DFT results

crystal  symmetry  system  method  remark  result
La2MnRh4Ge3  P-4m2  neutral C interstitial, 30-atom cell  DFT-HSE06  not the ground state  D(E) averaged from about 0.4 eV below to about 0.4 eV above EF 0.429 states/eV per atom; spin polarization ratio near the Fermi energy 5.93 %; net μ_spin per cell 10.96 μ_B; maximum site-projected spin moment 4.228 μ_B
CoFeCuGe₂  Pmma, #51  -  r²SCAN+rVV10  -  D(E) averaged from about 0.4 eV below to about 0.4 eV above EF 0.557 states/eV per atom